Computed values

PBE0 run on ilmenite-type zinc metagermanate finished: theoretical maximum bandgap in the neighbourhood of the Fermi energy = 5.178 eV, theoretical E_LUMO − E_HOMO = 5.178 eV
vdW-DF3-opt1 run on RbPdF6 (R-3m, no. 166), (11-20) surface, 7.7 Å film finished: density of states within about 0.2 eV of the Fermi energy = 1.520 states/eV per atom